Calculated properties

Crystal; Space group; Functional; Result
FeCo5; Cmmm; r²SCAN + spin-orbit coupling; "MAE/V 0.084 MJ/m³; magneto-crystalline anisotropy energy E_MCA 0.0058 meV per magnetic atom; μ₀H_K 0.097 T; magnetic hardness parameter 0.15; theoretical maximum energy product 160 kJ/m³"
hexagonal MnNiGe; -; r²SCAN + spin-orbit coupling; "MAE/V 0.71 MJ/m³; magneto-crystalline anisotropy energy E_MCA 0.17 meV per magnetic atom"